We ran r²SCAN+U on monoclinic F6KNa2V (P21/c, no. 14) and found that its formation energy is -3.12 eV/atom.
When tetragonal AsCa2Cl3Sr (P4/mmm, no. 123) is calculated with r²SCAN+rVV10, the formation energy is -2.35 eV/atom.
When Sr3Au6Sn2Si (P-3m1) is calculated with r2SCAN, the formation energy is -0.57 eV/atom.
When rhombohedral Mg4N8Nb3Sc (R-3m, no. 166) is calculated with r2SCAN, the formation energy is -1.34 eV/atom.
We ran r²SCAN+rVV10 on rhombohedral Pa3Rb5Te8 (R-3m, no. 166) and found that its formation energy is -1.19 eV/atom.
We ran r2SCAN on monoclinic AgCeNaS3 (P21/m, no. 11) and found that its formation energy is -1.42 eV/atom.
We ran r²SCAN+rVV10 on monoclinic C15H5BBr6F2N2 (C2/c, no. 15) and found that its formation energy is -0.16 eV/atom.
We ran r2SCAN on orthorhombic CuGaTa (Amm2, no. 38) and found that its formation energy is -0.22 eV/atom.
We ran r2SCAN on monoclinic Cu2HfSe2Te (C2/m, no. 12) and found that its formation energy is -0.77 eV/atom.
We ran r²SCAN+rVV10 on monoclinic Nb2Se4Te2Ti (Cm, no. 8) and found that its formation energy is -0.88 eV/atom.
We ran r2SCAN on tetragonal MgPd6Sc (P4/mmm, no. 123) and found that its formation energy is -0.66 eV/atom.
When monoclinic C2FeY2 (C2/m, no. 12) is calculated with r2SCAN, the formation energy is -0.34 eV/atom.
When Ag2TiSiO5 (P4/nmm) is calculated with r2SCAN, the formation energy is -2.13 eV/atom.
We ran r2SCAN on cubic BaS3Ta (Pm-3m, no. 221) and found that its formation energy is -1.69 eV/atom.
We ran r2SCAN on orthorhombic IrPtRuV (Pmmm, no. 47) and found that its formation energy is -0.44 eV/atom.
We ran r2SCAN on orthorhombic BSe2Y3 (Fddd, no. 70) and found that its formation energy is -1.56 eV/atom.